{"formula": "CaMnSbO6", "sg": "P-31c", "xc": "r2SCAN+U", "size of the spin moment per manganese atom with spin-orbit interaction included [μB]": 2.52, "spin contribution to the total magnetic moment with SOC [μB per formula unit]": 2.00}
{"formula": "AgW2O2Br6", "sg": "Cm", "xc": "r2SCAN+U+rVV10", "size of the spin moment per tungsten atom with spin-orbit interaction included [μB]": 0.66, "size of the spin moment per oxygen atom with spin-orbit interaction included [μB]": 0.13}
{"formula": "Tl2PaPuSe4", "sg": "P2/m", "xc": "r2SCAN+rVV10", "size of the spin moment per protactinium atom with spin-orbit interaction included [μB]": 1.06, "size of the spin moment per plutonium atom with spin-orbit interaction included [μB]": 4.85}
{"formula": "Tl3CeSb2Se6", "sg": "C2/m", "xc": "r2SCAN+rVV10", "size of the spin moment per cerium atom with spin-orbit interaction included [μB]": 0.99, "spin contribution to the total magnetic moment with SOC [μB per formula unit]": 0.96}
{"formula": "FePd12Pt3", "sg": "P4/mmm", "xc": "DFT (r2SCAN)", "size of the spin moment per iron atom with spin-orbit interaction included [μB]": 3.57, "size of the spin moment per platinum atom with spin-orbit interaction included [μB]": 0.17, "spin contribution to the total magnetic moment with SOC [μB per formula unit]": 6.83}
{"formula": "NiSb(PO4)2", "sg": "P21/m", "xc": "r2SCAN+U", "size of the spin moment per nickel atom with spin-orbit interaction included [μB]": 1.71}
{"formula": "K4AmO4", "sg": "C2/m", "xc": "DFT (r2SCAN)", "size of the spin moment per americium atom with spin-orbit interaction included [μB]": 4.43, "spin contribution to the total magnetic moment with SOC [μB per formula unit]": 4.84}
{"formula": "FrMnVF6", "sg": "Imma", "xc": "r2SCAN+U", "size of the spin moment per manganese atom with spin-orbit interaction included [μB]": 4.21, "size of the spin moment per vanadium atom with spin-orbit interaction included [μB]": 1.53}
{"formula": "Bi2FeSnO6", "sg": "P21/c", "xc": "r2SCAN+U", "size of the spin moment per iron atom with spin-orbit interaction included [μB]": 3.45}
{"formula": "CrRh2Ir", "sg": "P4/mmm", "xc": "DFT (r2SCAN)", "size of the spin moment per chromium atom with spin-orbit interaction included [μB]": 2.74}
{"formula": "RaSr3Co4O12", "sg": "P1", "xc": "r2SCAN+U", "size of the spin moment per cobalt atom with spin-orbit interaction included [μB]": 0.92}
{"formula": "V2Pd8Sn", "sg": "C2/m", "xc": "DFT (r2SCAN)", "size of the spin moment per vanadium atom with spin-orbit interaction included [μB]": 1.75}